First-principles data

With LDA, we obtain for NbO$_8$V$_3$ (space group C222, orthorhombic) (remark: doubtful: the cell and its end members may not have kept one structure) an excess enthalpy over a mechanical mixture of I41/amd NbO$_2$ and I41/amd VO$_2$ of -9.228 meV/atom.